Calculated properties

Task: estimate the evGW@r2SCAN result for InAl$_{3}$P$_{2}$Sb$_{2}$ (Cm).
Answer: calculated energy gap 1.68 eV